clean Si(001)-2×1, reaction Ga(C2H5)3(g) → Ga(C2H5)2* + C2H5* (dissociative adsorption; the two halves go to facing atoms of two dimer rows) at whichever two nearby dimer atoms give the lowest path (bare Si and bare Si), 2.36 nm² cell | HSE06-D3(BJ)//r2SCAN+rVV10 (remark: not checked against measurements) | pre-reaction adsorption energy, negative when bound -1.33 eV | ΔE_rxn from the separated reactants to the product, at the most favourable site found -3.35 eV
OH-terminated α-cristobalite SiO2(101), 4.9 single SiOH/nm², reaction O-H* + SiCl4 → O-SiCl3* + HCl (first ligand exchange), surface cell area 1.63 nm² | ωB97M-V//r2SCAN+rVV10 with a CCSD(T) cluster correction (remark: not checked against measurements) | pre-reaction adsorption energy, negative when bound -0.45 eV | overall reaction energy, from separated reactants to separated products -0.59 eV | reaction energy ΔE, separated reactants → adsorbed products (before desorption) -0.98 eV | E_des of the gaseous product 0.40 eV